DFT results

compound	symmetry	method	remark	ΔE$_f$ [eV/atom]
Ni$_3$Co$_5$Nb$_3$	Cm	DFT (PBEsol)	doubtful: it includes the strain energy of another functional's geometry	-0.2